Computed values

We ran DFT-PBEsol on Ca3Zn3BiAs2H3 (R3, #146) and found that its elastic Debye temperature is 321.6 K. When ordered Mg0.5Cd0.5GeAs2 (I-4, #82) is calculated with mBJ, the mean electron effective mass is 0.10 electron masses. We ran DFT-r2SCAN on AgTaW2Mo4 (P4/mmm, #123) and found that its formation energy is 0.2 eV per atom. We ran DFT-r2SCAN on In2Ga2Al2Sb5As (P1, #1) and found that its formation energy is -0.3 eV per atom. When TaPd5 (Cmmm, #65) is calculated with DFT-PBEsol (remark: without LO-TO splitting), the highest zone-center phonon frequency is 220 cm⁻¹. We ran r2SCAN+D3(BJ) on TiSn2Se6 (P-31m, #162) (fixed TiSn2S6 cell) and found that its calculated band gap is 0.0 eV. We ran BEEF-vdW on ordered Co2NiAl2.5In0.5 (I4/mmm, #139) and found that its volume is 12 Å³ per atom. When TiAl5Mo3Ni3 (Cmm2, #35) is calculated with HISS (remark: doubtful: the cell and its end members may not have kept one structure), the energy of mixing from Ti2MoNi and Al2MoNi in the P4/mmm structure is 2.145 meV/atom. When KSr2O6I (R-3) (+0.75% biaxial strain in the (11-20) plane) is calculated with DFT-HSE06, the calculated smallest direct gap is 5.001 eV. When Ti3In (Pm-3n, #223) is calculated with DFT-HSE06, the density of states within about 0.2 eV of the Fermi level is 0.757 states/eV per atom. We ran SOGGA on Ag2CdSiSe3Te (Cm, #8) (ε_biax = -3% in the (100) plane) and found that its volume is 25 Å³ per atom. We ran optB86b-vdW on CmCo2 (Fd-3m, #227) (remark: not the ground state; doubtful: the run may have ended in a false, metastable or unconverged electronic or spin state) and found that its density of states within about 0.2 eV of the Fermi level is 5.166 states/eV per atom and its largest spin moment on one atom is 0.000 μB. We ran DFT-HSE06 on NbPd4 (I4/m) and found that its formation energy is -0.5 eV per atom. We ran DFT-r2SCAN on CuF3 (P6322) (-3% biaxial strain in the (10-10) plane) and found that its calculated band gap is 0.0 eV. When NaAg3HfS4 (P-43m, #215) is calculated with optB88-vdW, the volume is 26 Å³ per atom. We ran DFT-PBEsol on Li2HgSiSe4 (I-42m) and found that its elastic constant C13 is 28.54 GPa, its elastic constant C33 is 43.89 GPa, its elastic constant C44 is 13.86 GPa, its Poisson's ratio (Hill average) is 0.333, its longitudinal speed of sound in a polycrystal is 3.380 km/s and its transverse speed of sound in a polycrystal is 1.692 km/s. We ran Stillinger-Weber (force field) on ordered Cd0.25Zn0.75S (Amm2, #38) (ε_biax = -0.8% in the (001) plane) and found that its energy relative to the unstrained cell is 0.983 meV/atom and its mean in-plane stress, positive in tension is -0.927 GPa. We ran DFT-PBEsol on Mg2TaAlB8 (P6/mmm, #191) and found that its bulk modulus is 191 GPa. When HgPbS (P3m1, #156) (fixed HgSnS cell) is calculated with DFT (LDA), the density of states within about 0.2 eV of the Fermi level is 0.238 states/eV per atom and the mean Fermi velocity is 8.173 10⁵ m/s. We ran DFT-HSE06 on Rh4Bi4SeS3 (R3) and found that its formation energy is -0.6 eV per atom. We ran PET-OMAD-S (machine-learned potential) on ordered Hf0.75Zr0.25 (Pmm2, #25) and found that its volume is 22 Å³ per atom. When Ge3O4 (P2_1/c, #14) (+1.5% [001] uniaxial strain, lateral dimensions fixed) is calculated with DFT (LDA), the calculated smallest direct gap is 2.546 eV. When MgZn2Sc2O6 (R3m, #160) is calculated with DFT-PBEsol (remark: doubtful), the mean electron effective mass is 0.36 electron masses. We ran SevenNet-l3i5 (machine-learned potential) on HZnOF (Pnma, #62) and found that its formation energy is -1.6 eV per atom.